Simulation summary

| Compound | Case | Functional | Remark | Mass-weighted lattice relaxation ΔQ between the +1 and 0 charge states [amu^½ Å] | ΔR_max between charge states +1 and 0 [Å] |
|---|---|---|---|---|---|
| elemental silicon (Si) | As–Ni complex (As_Si–Ni_i), total spin moment of 0 μB in the +1 charge state and 1 μB in the 0 charge state | DD-r2SCAN | the pair isn't bound at some charges; depends on the cell's size | 0.60 | 0.06 |